First-principles data

At the HSE06 on r²SCAN+rVV10 geometries level, a freestanding (100)-oriented monoclinic Hf0.5Zr0.5O2 (P21/c) thin film with a thickness of 6 cation layers (Hf and Zr in alternate planes, with 1 × (O added as a peroxide) on each face per 27 Å² cell) (remark: not checked against measurements; the k-mesh can miss a band edge) shows a higher of the two faces' vacuum levels minus the valence band edge energy of 8.56 eV, a lower of the two faces' vacuum levels minus the valence band edge energy of 7.57 eV, an electron affinity (EA) at the higher-vacuum-level face of 4.28 eV, an electron affinity (EA) on the lower-vacuum-level side of 3.29 eV and a calculated VBM–CBM gap (counting any surface states) of 4.28 eV.

At the one-shot HSE06 on r²SCAN+rVV10 orbitals and geometries level, free-standing ZrO2(111) (cubic P-43m parent phase, thickness of 5 cation layers) (with 1 HF taken up on each face per 45 Å² cell) (remark: not checked against measurements; the film left that phase as it relaxed, and what it became depends on the search; sensitive to the arrangement of H; the k-mesh can miss a band edge) shows an ionisation energy (mean of both faces) of 8.36 eV, an electron affinity χ (two-surface average) of 2.62 eV and a calculated VBM–CBM gap (counting any surface states) of 5.75 eV.

At the r²SCAN+rVV10 level, a freestanding (111)-oriented monoclinic HfO2 (P21/c) thin film with a thickness of 3 cation layers (with 4 × (O replaced by 2 F) on each face per 49 Å² cell) (remark: not checked against measurements; the k-mesh can miss a band edge) shows an ionisation energy (mean of both faces) of 9.92 eV, an electron affinity χ (two-surface average) of 4.90 eV and a calculated VBM–CBM gap (counting any surface states) of 5.02 eV.

According to one-shot HSE06 on r²SCAN+rVV10 orbitals and geometries, a free-standing (01-11) film of 6 cation layers cut from hexagonal (P-3m1) La2O3 (indexed on a 3.9 × 3.9 × 6.1 Å cell, in-plane lattice relaxed, with areas as cut, bare) (remark: this method missed its lab check; the k-mesh can miss a band edge) has an ionization energy from the bulk VBM averaged over both surfaces of 6.04 eV.

According to one-shot HSE06 on r²SCAN+rVV10 orbitals and geometries, a free-standing (001) film of 2 cation layers cut from θ (C2/m) Al2O3 (indexed on a 11.8 × 2.9 × 5.6 Å cell, bare) (remark: not checked against measurements; the film left that phase as it relaxed, and what it became depends on the search; the k-mesh can miss a band edge) has an ionisation energy (mean of both faces) of 7.69 eV, an electron affinity χ (two-surface average) of 2.88 eV and a calculated VBM–CBM gap (counting any surface states) of 4.81 eV.

According to HSE06 on r²SCAN+rVV10 geometries, a freestanding rutile-type TiO2 (P42/mnm) nanosheet with (100) faces and a thickness of 6 cation layers (in-plane lattice relaxed, with areas as cut, bare) (remark: not checked against measurements; the k-mesh can miss a band edge) has an ionisation energy (mean of both faces) of 8.75 eV, an electron affinity χ (two-surface average) of 4.98 eV and a calculated VBM–CBM gap (counting any surface states) of 3.77 eV.

At the r²SCAN+rVV10 level, a free-standing (100) film of 6 cation layers cut from body-centred tetragonal (P42/mnm) GaN (indexed on a 5.5 × 5.5 × 3.2 Å cell, 2×1 cell, with 2 H2O taken up on each face per 35 Å² cell) (remark: not checked against measurements; sensitive to the arrangement of H; the k-mesh can miss a band edge) shows an ionisation energy (mean of both faces) of 4.71 eV, an electron affinity χ (two-surface average) of 2.33 eV and a calculated VBM–CBM gap (counting any surface states) of 2.38 eV.

At the one-shot HSE06 on r²SCAN+rVV10 orbitals and geometries level, a T-phase (P42/nmc) ZrO2 (101) film with 6 layers of metal ions and vacuum on both sides (indexed on a 3.6 × 3.6 × 5.2 Å cell, bare, doped with 2 Y for Zr and 1 O vacancy per 45 Å² cell, dopants in the second cation layer) (remark: not checked against measurements; the k-mesh can miss a band edge) shows an IP (surface near the dopants) of 6.85 eV, an IE (face away from the dopants) of 7.89 eV, a χ (dopant-side surface) of 1.49 eV, an E_EA at the face opposite the dopant side of 2.52 eV and a calculated VBM–CBM gap (counting any surface states) of 5.37 eV.

At the r²SCAN+rVV10 level, a free-standing (110) film of 8 cation layers cut from cubic (fluorite, Fm-3m) CeO2 (with 1 × (O replaced by 2 F) on each face per 42 Å² cell) (remark: the same calculation in HSE06 missed its lab check; the k-mesh can miss a band edge) shows an ionization energy from the bulk VBM averaged over both surfaces of 7.84 eV.

At the HSE06 on r²SCAN+rVV10 geometries level, a free-standing (10-10) film of 6 cation layers cut from wurtzite (P63mc) AlN (at +2% biaxial strain, bare) (remark: not checked against measurements; the k-mesh can miss a band edge) shows an ionisation energy (mean of both faces) of 6.35 eV, an electron affinity χ (two-surface average) of 2.11 eV and a calculated VBM–CBM gap (counting any surface states) of 4.24 eV.

According to r²SCAN+rVV10, a polar o-phase (Pca21) ZrO2 (001) film with 6 layers of metal ions and vacuum on both sides (polar axis c, 1×2 cell, with 2 × (OH⁻ added on the positive face and H⁺ added on the negative face), doped with 1 Al for Zr and 1 interstitial H per 53 Å² cell, dopants in the middle layers) (remark: not checked against measurements; sensitive to the arrangement of H; the k-mesh can miss a band edge) has an IP of the P+ surface of 6.93 eV, an ionisation energy I of the surface with negative bound charge of 5.88 eV, a depth of the conduction band minimum below the vacuum level of the positive polar face of 2.76 eV, an electron affinity χ of the negatively poled surface of 1.71 eV and a calculated VBM–CBM gap (counting any surface states) of 4.17 eV.

At the r²SCAN+rVV10 level, a substrate-free film of 8 cation planes cut parallel to (100) from a halite-type MgO crystal (Fm-3m) (at +2% biaxial strain, bare) (remark: not checked against measurements; the k-mesh can miss a band edge) shows an ionisation energy (mean of both faces) of 5.46 eV, an electron affinity χ (two-surface average) of 1.32 eV and a calculated VBM–CBM gap (counting any surface states) of 4.15 eV.